Formula & Symmetry & Case & Method & Remark & Change in the work function from the clean surface's [eV] \\
\hline
Cu & Fm-3m & solute Al on the (111) surface, unreconstructed, with the A step (close-packed, with a square microfacet), on the vicinal (557) surface with terraces 12.4 Å wide, one Al per 7.6 Å of step, with Al as an adatom on the terrace, in an hcp hollow & PBEsol & converged only to about 0.04 eV & -0.25 \\